amorphous HfO2 with 6.7 OH per nm², reaction [C6H6O3P]* + HfCl4 → Cl* + [C6H6O3P]HfCl3* at a full inhibitor layer of phenylphosphonic acid (bound by PhPO3H2 + OH* → PC6H5O3* + H* + H2O; 3.3 per nm²), 1.19 nm² cell
functional: ωB97M-V//r2SCAN+rVV10
remark: not checked against measurements; one patch of a glass that a learned potential made; the top may be a constrained point on the way into the layer; the top of the way in, as none of the reaction's own was located
TS energy relative to separated reactants: -0.60 eV

bare TiN(100) surface, reaction Ru(tmm)(CO)3 → Ru(tmm)(CO)2* + CO* (Ru(tmm)(CO)3 = tricarbonyl(trimethylenemethane)ruthenium) at a full inhibitor layer of 1,3-dimethylimidazol-2-ylidene (bound by IMe → C5H7N2* + ½ H2; 3.4 per nm²), less one molecule per cell,, 1.78 nm² surface unit cell
functional: optB88-vdW//r2SCAN+rVV10
remark: not checked against measurements; a higher saddle may lie on the way; an unconfirmed saddle; its electronic state is in doubt
TS energy relative to separated reactants: 0.54 eV
activation barrier from the adsorbed state: 1.44 eV
TS energy on the inhibited surface relative to that on the uninhibited surface, each at its best site: 1.12 eV